Computed values

Crystal & Space group & System & Method & Volume [Å³/atom] \\
\hline
B20 RuGe & P213 & at 6 GPa & DFT-r2SCAN & 14 \\
Mg$_{2}$OsH$_{6}$ & Fm$\bar{3}$m, no. 225 & - & SevenNet-0 (machine-learned potential) & 8 \\